First-principles data

Formula	Space group	Functional	Remark	Result
Sc2SiTe	R-3m	Boltzmann equation in r2SCAN	without scattering by electrons; metallic, and in good metals electrons carry most of the heat; the lattice part leaves out scattering by electrons, so may be too high	Wiedemann–Franz estimate of the electron thermal conductivity in r2SCAN at 300 K 34.00 W/(m K); lattice thermal conductivity anisotropy κ$_{max}$/κ$_{min}$ at 300 K (r2SCAN) 1.03; κ$_{lat}$ along the lowest-conductivity axis (T = 300 K, r²SCAN) 8.75 W/(m K); r2SCAN BTE lattice thermal conductivity at 300 K, averaged over x, y and z 8.94 W/(m K)
rhombohedral N$_{2}$Nb$_{3}$	R-3c, no. 167	Boltzmann equation in r2SCAN	without scattering by electrons; metallic, and in good metals electrons carry most of the heat; the lattice part leaves out scattering by electrons, so may be too high	Wiedemann–Franz estimate of the electron thermal conductivity in r2SCAN at 300 K 16.00 W/(m K); highest-to-lowest directional ratio of lattice thermal conductivity κ$_{l}$ at 300 K obtained by solving the BTE with r2SCAN force constants 1.01; lowest directional κ$_{L}$ at 300 K (r2SCAN, phonon BTE) 57.36 W/(m K); r2SCAN BTE lattice thermal conductivity at 300 K, averaged over x, y and z 57.69 W/(m K)
hexagonal InN$_{3}$Y$_{4}$	P6$_{3}$/mmc, no. 194	Boltzmann equation in r2SCAN	without scattering by electrons; metallic, and in good metals electrons carry most of the heat; the lattice part leaves out scattering by electrons, so may be too high	Wiedemann–Franz estimate of the electron thermal conductivity in r2SCAN at 300 K 25.00 W/(m K); lattice thermal conductivity anisotropy κ$_{max}$/κ$_{min}$ at 300 K (r2SCAN) 2.26; κ$_{lat}$ along the lowest-conductivity axis (T = 300 K, r²SCAN) 3.46 W/(m K); r2SCAN BTE lattice thermal conductivity at 300 K, averaged over x, y and z 6.37 W/(m K)